When N on O's site near the interface of amorphous Al2O3 on amorphous InGa3Zn2O8 (0.7 Å into the amorphous Al2O3 from interface 1, at a site bonded to 3 Al) is calculated with DFT-HSE06 (remark: one site in one model; this method missed its lab check), the ε(0/-1) − E$_{VBM}$, a-InGa$_3$Zn$_2$O$_8$ is 2.13 eV, the E$_c$ − E(0/-1), amorphous InGa$_3$Zn$_2$O$_8$ is 0.73 eV, the ε(0/-1) − E$_{VBM}$, a-Al$_2$O$_3$ is 1.86 eV and the E$_c$ − E(0/-1), amorphous Al$_2$O$_3$ is 3.58 eV.